Q: What does DFT-LDA give for Ta2RuFe (space group P4/mmm) (on the lattice of V2RuFe)?
A: The density of states N(E) averaged over approximately EF ± 0.2 eV is 0.934 states/eV per atom, the mean carrier speed at the Fermi energy is 3.540 10⁵ m/s, the spin polarisation in the vicinity of the Fermi level is 21.21 % and the max. atomic spin moment ms is 0.851 Bohr magnetons.

Task: estimate the GGA-PBEsol result for Fe2Ni3 (space group R-3m) (+0.75% biaxial strain in the (0001) plane).
Answer: density of states N(E) averaged over approximately EF ± 0.2 eV 1.195 states/eV per atom, spin polarisation in the vicinity of the Fermi level -55.21 %, max. atomic spin moment ms 2.450 Bohr magnetons, E(ε) − E(0) 1.265 meV/atom and mean in-plane stress (negative in compression) 3.062 GPa

Task: estimate the r2SCAN+rVV10 result for AlKO6Ru2 (space group Imm2, orthorhombic) (+1% biaxial strain in the (001) plane) (remark: doubtful: the average over energy may be far from the value at the Fermi level itself, and can even change the other way).
Answer: density of states N(E) averaged over approximately EF ± 0.2 eV 0.594 states/eV per atom

Task: estimate the DFT-LDA result for C2Ge2Si3Sn (space group Cm, monoclinic) (-0.5% biaxial strain in the (010) plane).
Answer: density of states N(E) averaged over approximately EF ± 0.2 eV 0.257 states/eV per atom

Q: What does GGA-PBEsol give for GaIn3 (space group Cmmm, orthorhombic)?
A: The density of states N(E) averaged over approximately EF ± 0.2 eV is 0.436 states/eV per atom, the Voigt–Reuss–Hill shear modulus is 4.71 GPa and the VRH Young's modulus is 13.66 GPa.

Task: estimate the GGA-PBEsol result for Co2IP (space group P-6m2, hexagonal).
Answer: density of states N(E) averaged over approximately EF ± 0.2 eV 0.821 states/eV per atom and mean carrier speed at the Fermi energy 2.917 10⁵ m/s

Task: estimate the DFT-LDA result for InBSb2 (space group R3m).
Answer: density of states N(E) averaged over approximately EF ± 0.2 eV 0.217 states/eV per atom and mean carrier speed at the Fermi energy 4.664 10⁵ m/s

Q: What does GGA-PBEsol give for CaCu5 (space group P6/mmm, hexagonal)?
A: The density of states N(E) averaged over approximately EF ± 0.2 eV is 0.429 states/eV per atom.

Task: estimate the r²SCAN result for NbSi2Ti (space group Cmmm, orthorhombic).
Answer: density of states N(E) averaged over approximately EF ± 0.2 eV 0.493 states/eV per atom

Task: estimate the GGA-PBE result for a 2D form of MoO6Te (on the lattice of WMoO6) (remark: doubtful).
Answer: density of states N(E) averaged over approximately EF ± 0.2 eV 0.200 states/eV per atom

Q: What does r²SCAN give for lanthanum monoxide (space group Fm-3m, cubic)?
A: The density of states N(E) averaged over approximately EF ± 0.2 eV is 0.476 states/eV per atom and the mean carrier speed at the Fermi energy is 7.362 10⁵ m/s.

Q: What does GGA-PBE give for Hg2K (space group Imma, orthorhombic) (-1.2% uniaxial strain along [100])?
A: The density of states N(E) averaged over approximately EF ± 0.2 eV is 0.503 states/eV per atom, the E(ε) − E(0) is 0.174 meV/atom and the axial stress under uniaxial loading (tensile positive) is -0.119 GPa.

Q: What does DFT-LDA give for HfS3TaTe (space group P3m1, trigonal) (at 0.5 GPa)?
A: The density of states N(E) averaged over approximately EF ± 0.2 eV is 0.539 states/eV per atom.

Task: estimate the r²SCAN result for C3MoSi2 (space group Imm2, orthorhombic) (-0.75% uniaxial strain along [100]).
Answer: density of states N(E) averaged over approximately EF ± 0.2 eV 0.366 states/eV per atom

Q: What does PBE+SOC give for Si2TaZr (space group R-3m, rhombohedral)?
A: The density of states N(E) averaged over approximately EF ± 0.2 eV is 0.595 states/eV per atom and the mean carrier speed at the Fermi energy is 4.134 10⁵ m/s.

Task: estimate the GGA-PBE result for niobium monophosphide (space group P-6m2, hexagonal) (-1.5% biaxial strain in the (0001) plane).
Answer: density of states N(E) averaged over approximately EF ± 0.2 eV 0.223 states/eV per atom, mean carrier speed at the Fermi energy 3.054 10⁵ m/s, E(ε) − E(0) 6.371 meV/atom and mean in-plane stress (negative in compression) -4.176 GPa

Task: estimate the DFT-LDA result for PbSe2Zn (space group R-3m, rhombohedral) (at 1 GPa).
Answer: density of states N(E) averaged over approximately EF ± 0.2 eV 0.061 states/eV per atom

Q: What does GGA-PBEsol give for CrMoN4W2 (space group P-3m1, trigonal) (-3% uniaxial strain along [0001]) (remark: doubtful: the average over energy may be far from the value at the Fermi level itself, and can even change the other way)?
A: The density of states N(E) averaged over approximately EF ± 0.2 eV is 0.445 states/eV per atom.

Q: What does optB88-vdW give for AlAs2In (space group P-3m1, trigonal) (at 1 GPa)?
A: The density of states N(E) averaged over approximately EF ± 0.2 eV is 0.455 states/eV per atom.

Task: estimate the GFN1-xTB (tight binding) result for SiGe7 (space group Cm) (at 2 GPa).
Answer: density of states N(E) averaged over approximately EF ± 0.2 eV 0.044 states/eV per atom

Q: What does rSCAN give for rock-salt GeC (space group Fm-3m)?
A: The density of states N(E) averaged over approximately EF ± 0.2 eV is 0.389 states/eV per atom and the mean carrier speed at the Fermi energy is 7.071 10⁵ m/s.

Q: What does r²SCAN give for LiGa (space group Fd-3m) (remark: doubtful)?
A: The density of states N(E) averaged over approximately EF ± 0.2 eV is 0.070 states/eV per atom.

Task: estimate the LAK result for InLa2 (space group P6_3/mmc, hexagonal) (on the lattice of Gd2In).
Answer: density of states N(E) averaged over approximately EF ± 0.2 eV 1.018 states/eV per atom

Task: estimate the BLYP result for ZrTaTi2Si4 (space group Pmmm).
Answer: density of states N(E) averaged over approximately EF ± 0.2 eV 0.566 states/eV per atom